Calculated properties

LAK + Landauer transport gives a Σ = 13 (510)[001] symmetrical tilt grain boundary decorated with phosphorus in face-centred cubic Cu (on Cu sites, solute coverage 1.02 atoms/nm²) (remark: the same calculation in r2SCAN missed its lab check on pure metals' clean boundaries; may not be converged) a solute contribution to the specific grain boundary resistance of 0.096 fΩ m², a resistance–area product (RA) of 0.212 fΩ m², an average electron reflection coefficient of 19.2 % and an area-normalised Landauer conductance, G/A of 0.9091 ×10¹⁵ S/m².

rev-vdW-DF2 on r²SCAN+rVV10 geometries predicts that lone niobium atom on a free-standing one-layer 1T-SnS2 membrane with one missing S atom in the top face (remark: not checked against measurements; may not be converged) has an Eb for penetration through the sheet, from the most stable site of 2.90 eV.

PBEsol on HSE06 geometries predicts that a Zn–Zn defect pair (Zn_Al–Zn_Al) in wurtzite aluminum nitride (charge -1, spin 1/2, about Cs symmetry, nucleus: N with 3 Al at 1.85 to 1.87 Å and 1 Zn at 2.04 Å, 3.12 Å from the atom with the most spin) has a ¹⁴N isotropic hyperfine coupling constant of 6.81 MHz, an axial part b of the ¹⁴N hyperfine interaction (A∥ = a_iso + 2b) of 6.94 MHz, a ¹⁴N nuclear quadrupole coupling constant of 1.59 MHz and a spin-up minus spin-down electron count in the atom's Voronoi cell of 0.141 electrons.

r²SCAN with HSE06 band edges predicts that a Ca-on-Al substitution (Ca_Al) in YAG (YAG) (at the 16a Wyckoff position with 6 O nearest neighbours, average distance 1.92 Å) (remark: this method missed its lab check) has a most positive thermodynamically stable charge state of 1 e and a lowest stable net charge of -1 e.

LC-ωPBE-D3(BJ)/SMD//B3LYP-D4 gives the aqueous cleavage of the Ge-H bond of Ge(GeH3)(SiH3)2-H (a cluster model of SiGe) by OH⁻ (3 further explicit waters, etchant at 1 mol/L, direct path with no adduct) (remark: this method missed its lab check; ωB97M-V's barriers for Ge and SiGe are far above those from measured etch rates) a Δ‡G at 25 °C (greatest increase from the reactants or any preceding local minimum) of 137.6 kJ/mol and a log10 of the Eyring rate constant per bond (s⁻¹) at 25 °C and 1 M etchant of -11.3.

RPBE//rev-vdW-DF2 gives Co(CO)4 on Co/Si-terminated CoSi(100) in the presence of preadsorbed CH3 (5.1 × 10¹⁴ cm⁻²) (A = 1.17 nm²) (remark: the same calculation in rev-vdW-DF2 missed its lab check on clean surfaces; a pose with a barely broken bond is lower; an adsorbed state may be short-lived; it may split as it lands) a ΔE_ads (negative for stable adsorption) of -0.43 eV.

r²SCAN+rVV10 predicts that the reaction O-H* + O-Mg(OH)* → (O)2Mg* + H2O (condensation; following O-H* + MgCp2 → O-Mg(C5H5)* + CpH and then O-Mg(C5H5)* + H2O → O-Mg(OH)* + CpH; the grafted Mg is bonded to one O and two OH of the surface) on hydroxylated MgO(111), with 13.1 bridging OH per nm² (simulation cell of area 0.91 nm²) has a vacuum-aligned highest occupied eigenvalue of the initial slab of -5.06 eV and an E_LUMO of the slab vs. vacuum (before the step) of -1.82 eV.

TASK predicts that N_O near the a-SiO2/a-InGaZnO4 interface (0.3 Å from interface 1 in a-SiO2, coordinated by 1 In, 1 Si and 1 Zn) (remark: one site in one model; includes a wider rearrangement of the stack; not converged with the cell's size; the same calculation in HSE06 missed its lab check) has an E(+1/-1) − EV, with EV of amorphous InGaZnO4 of 0.96 eV.

harmonic transition-state theory on rev-vdW-DF2 predicts that the reaction cyclo[C(CH3)CCCHCH(O)]* + O* → cyclo[C(CH2)CCCHCH(O)]* + OH* on Ir(100) (remark: this method missed its lab check on barriers) has a log10 of the forward rate constant in s⁻¹ at 200 °C, per site at unit coverages of 3.3, a log10 of the forward rate constant in s⁻¹ at 300 °C, per site at unit coverages of 4.9, a log10 of the forward rate constant in s⁻¹ at 400 °C, per site at unit coverages of 6.1 and a log10(k_rev/s⁻¹) at 300 °C, per site at unit coverages of 4.4.

r²SCAN+rVV10 gives a W atom (bonded to 4 N, and to 2 Si of the surface) of intact adsorbed W(NtBu)2(NMe2)2 on bare C54-TiSi2(001) (coverage 0.64 per nm²) (remark: the thin slab distorts; the surface is metastable, as it has a lower form; partly dissociated, with a bond stretched by over 18%; a bond of the surface opens) a min. W-N bond distance of 1.78 Å, a longest W–N bond length of 2.41 Å, a shortest adsorbate–surface W–Si distance of 2.55 Å, a d_max(W–Si_surf) of 2.67 Å and a vertical offset Δz from the highest non-H atom of the pre-adsorption surface of 2.1 Å.

r2SCAN meta-GGA predicts that a Lu–vacancy defect pair (Lu_Hf–V_O) in monoclinic hafnium oxide (O sublattice position coordinated by 3 Hf atoms, mean separation 2.08 Å, total spin magnetization 0 μB (charge state -1), 1 μB (charge state -2)) (remark: the pair isn't bound at some charges; one charge would lose its carrier to a band; from an extrapolated curve; such barriers missed their lab check, and real ones can be far lower) has a Marcus activation energy for electron capture by the defect in charge state -1 of 0.25 eV.

r²SCAN+rVV10 predicts that ferroelectric Pca21-phase HfO2 with uncompensated V_O (3.12% of O sites) ((111) film, 0% biaxial strain, Hf32O62 supercell, uniform switching with O crossing the cation planes via Pbcm) has a cell volume per cation at the saddle point of 32.23 Å3 and a calculated E_gap (at the transition state) of 2.03 eV.

HSE06 on r²SCAN+rVV10 geometries predicts that an SnS-type monolayer of PbSnSSe (Sn and S above, Pb and Se below) (in a form with no polar shift, on the polar form's lattice) (remark: not checked against measurements) has a relative energy (polar phase set to zero) of 101.71 meV per 4-atom cell.

rev-vdW-DF2//r²SCAN+rVV10 predicts that the reaction Al* + 3 F* + 2 NH3(g) → Al vacancy + AlF(NH2)2(g) + 2 HF(g) at a top Al atom (originally bonded to 3 O and 3 F) on F-terminated α-Al2O3(0001) (15.3 F/nm²) (cell area 1.37 nm²) (remark: r2SCAN+rVV10 missed its lab check on which materials etch) has an energy change of the overall reaction per etched atom of 5.83 eV.

optB88-vdW//rev-vdW-DF2 gives the reaction MoH2(Cp)* → MoH2* + (Cp)* on Mo/Si-terminated tetragonal MoSi2(110) (remark: this method puts whole depositions too far uphill) a surface reaction energy ΔE, each adsorbate in its own cell of 1.30 eV.

r2SCAN meta-GGA predicts that a Zr–Cu defect pair (Zr_Si–Cu_i) in alpha-quartz silica (space group P3_221) (lowest formation energy configuration for each q) (remark: not checked against measurements) has a transition level ε(2+/+) measured from the VBM of 0.72 eV, a pressure dependence of the (+2/+1) level above EV, d(ET − EV)/dP of 75 meV/GPa and a pressure coefficient of the (+2/+1) transition level relative to the conduction band, as depth below the CBM of 18 meV/GPa.